First-principles data

Ti3MoSi4 (Pmmm), Re substituting for Mo, 1 in 4 by DFT-HSE06 → electronic density of states near the Fermi level (within about 0.4 eV) 0.402 states/eV per atom
KLi3Ta4O12 (Im-3), S(O), 1 in 24 by DFT-PBEsol → theoretical maximum bandgap in the neighbourhood of the Fermi energy 1.679 eV, theoretical energy gap between occupied and unoccupied states 1.679 eV
Ta3Pt5 (Cmmm) by DFT-HSE06 → theoretical energy band gap 0.0 eV
BaSn2O3 (Pnna), V(Sn)^{0}, 24-atom cell, from the pure elements by TM (remark: doubtful: it includes the strain energy of another functional's geometry) → formation energy 3.0 eV
Ba3Ti2MoO9 (P-3m1), neutral O vacancy (next to 1 Mo and 1 Ti), 30-atom cell by r2SCAN+rVV10 → electronic density of states near the Fermi level (within about 0.4 eV) 0.351 states/eV per atom
Cs2PdS2 (Immm), Cl(S), 1 in 14 by DFT-HSE06 → a 3.744 Å, lattice parameter b 7.612 Å, c lattice constant 10.43 Å, average of the 2 shortest interatomic distances from the doping site 2.725 Å, volumetric strain based on volume per atom 1.195 %
Co2TeO3Cl2 (P21/m), freestanding sheet, 1 layer by HISS → CBM depth below vacuum 4.6 eV
BaSrZn2SiSn (P3m1), (11-20) surface, 8.9 Å film by optPBE-vdW → CBM depth below vacuum 3.2 eV